Formula & Space group & System & Method & Remark & Result \\
\hline
Rh2Pd13 & P-1 & Au substituting for Rh, 1 in 4 & HSE06 hybrid DFT & - & density of states within about 0.4 eV of the Fermi level 0.637 states/eV per atom; spin polarisation near the Fermi level -70.23 % \\
Pb$_{10}$Mg$_2$Te$_3$Se$_6$S$_3$ & I4/mmm & - & N12 & doubtful: the gap is so narrow that the bands may be inverted & hole mass (harmonic mean over directions) 0.128 m_e \\
Cs$_3$K$_2$LiBi$_2$ & R$\bar{3}$m & - & rev-vdW-DF2 & - & mean electron mass 0.11 electron masses \\
Hf$_3$Zr$_2$TiAg$_6$ & Cmm2 & - & DFT-LDA & - & density of states within about 0.4 eV of the Fermi level 0.520 states/eV per atom; energy of mixing from HfZrAg2 and HfTiAg2 in the P4mm structure 8.928 meV/atom \\
Fe$_{11}$BrO$_{16}$ & Pmm2 & - & r2SCAN+rVV10 & - & density of states within about 0.4 eV of the Fermi level 0.397 states/eV per atom; spin polarisation near the Fermi level -87.45 %; largest spin moment on one atom 4.007 μB \\
SnGe$_2$Si$_4$ & C2 & point defect P$_{Si}$ (site 2 of 8), site fraction 1/16 & r2SCAN meta-GGA & - & calculated gap between filled and empty levels 0.000 eV \\
CaZnGe & P6$_3$/mmc & (11$\bar{2}$0) facet, 8.5 Å thick film & HSE12 & - & electron affinity 3.08 eV \\
CdPbAs$_2$ & I$\bar{4}$2d & - & r2SCAN meta-GGA & - & lattice constant a 6.219 Å; lattice constant c 12.40 Å \\
MnP-type palladium monogermanide & - & (1 1 0) facet, 7.6 Å thick film & r2SCAN meta-GGA & - & surface energy 1.30 J/m² \\
MgAg2SiS4 & I-42m & (100) surface, 13.7 Å film & DFT-LDA & - & electron affinity 5.08 eV \\
Sn3Ge4 & P-1 & - & r2SCAN meta-GGA & - & density of states within about 0.4 eV of the Fermi level 0.053 states/eV per atom \\
NbW$_4$Mo$_5$ & P4/mmm & (1 0 1) facet, 9.3 Å thick film & mTASK & - & calculated band gap 0.00 eV \\
WRhNi$_6$ & I4/mmm & - & HSE06 hybrid DFT & - & net moment 0.57 μB per atom \\
Zr2Pt3NiSi4 & P-4m2 & neutral Si vacancy (site 2 of 3), 40-atom cell, from the pure elements & r2SCAN+rVV10 & - & defect formation energy 1.91 eV \\
InGa2BP4 & Amm2 & - & HSE06 hybrid DFT & - & density 4.189 g/cm³; mean distance to the nearest neighbour 2.197 Å; lattice constant a 3.771 Å; lattice constant b 7.629 Å; lattice constant c 10.72 Å; mean distance from Ga to its 4 nearest neighbours 2.366 Å \\
CsHSe & P21/m & (110) surface, 10.8 Å film & N12-SX & - & ionization potential 4.71 eV \\
Ba3FeSn2O9 & P-3m1 & - & HSE06 hybrid DFT & - & energy of formation -2.12 eV per atom \\
ScMnRuSi$_2$ & I$\bar{4}$m2 & (1 0 0) facet, 5.8 Å thick film & PBEsol+DMFT & - & largest lasting moment of a d shell in the paramagnet 3.366 μB; largest instantaneous moment of a d shell 3.532 μB \\
cesium hexachlorocerate(IV) & P$\bar{3}$m1 & (0001) facet, 12.0 Å thick film & N12-SX & - & electron affinity 3.73 eV \\
SrLu$_2$F$_8$ & C2/m & - & HSE06 hybrid DFT & - & density 6.826 g/cm³; mean distance to the nearest neighbour 2.262 Å; lattice constant a 6.852 Å; lattice constant b 10.18 Å; lattice constant c 4.189 Å; β of the conventional cell 101.1 ° \\
LuB$_2$C & Pbam & - & HISS & - & density of states within about 0.4 eV of the Fermi level 0.134 states/eV per atom \\
Ca$_2$Pd$_9$Sb$_4$ & P$\bar{3}$m1 & point defect V$_{Ca}^{×}$, simulation box of 45 atoms & r2SCAN meta-GGA & - & density of states within about 0.4 eV of the Fermi level 0.458 states/eV per atom \\
Bi2Sb4S2Te7 & P3m1 & neutral Sb-on-S antisite (6-fold site), 45-atom cell, from the pure elements & vdW-DF-cx & doubtful: it includes the strain energy of another functional's geometry & defect formation energy 1.82 eV \\
In$_2$PSb & P1 & point defect Sb$_{In}^{×}$ (site 2 of 4), simulation box of 32 atoms & HSE06 hybrid DFT & - & calculated gap between filled and empty levels 0.000 eV \\
TiMoMn$_4$ & F$\bar{4}$3m & point defect Ag$_{Ti}$, site fraction 1/4 & SCAN & - & density of states within about 0.4 eV of the Fermi level 1.222 states/eV per atom \\
Ba$_2$PdPH & P2$_1$/m & (1 0 0) facet, 13.0 Å thick film & PET-OMAD-S (machine-learned potential) & - & surface energy 0.17 J/m² \\
NaHgF$_3$ & R3c & point defect Na$_{Hg}^{×}$, simulation box of 40 atoms & DFT (PBEsol) & doubtful & net spin moment of the cell 0.359 μB; largest spin moment on one atom 0.020 μB \\
HfNb$_2$Ir$_9$ & P$\bar{3}$m1 & - & revTPSS & doubtful: it includes the strain energy of another functional's geometry & energy of formation -0.67 eV per atom \\
ZrTi$_3$C$_2$S$_2$ & P3m1 & (11$\bar{2}$0) facet, 4.8 Å thick film & HSE06 hybrid DFT & - & work function 3.45 eV \\
α-tin & Fd$\bar{3}$m & point defect Rh$_{Sn}$, site fraction 1/32 & HSEsol & - & density of states within about 0.4 eV of the Fermi level 0.189 states/eV per atom \\
CoNiSi$_4$ & Pmmn & (1 0 0) facet, 5.6 Å thick film & r2SCAN meta-GGA & - & work function 4.98 eV \\
IrNi$_6$Cu & P4/mmm & - & DFT (PBEsol) & - & density of states within about 0.4 eV of the Fermi level 1.515 states/eV per atom; spin polarisation near the Fermi level -18.92 %; largest spin moment on one atom 0.426 μB \\